r2SCAN gives gallium(III) antimonide (GaSb) [F-43m] (isotropic in-plane tensile strain, (111) orientation, out-of-plane lattice spacing optimized) a d(Ga–Sb) of the most stretched bond at biaxial strain ε = 22% of 3.114 Å, a d(Ga–Sb) of the most stretched bond at biaxial strain ε = 24% of 3.161 Å and a d(Ga–Sb) of the most stretched bond at biaxial strain ε = 26% of 3.207 Å.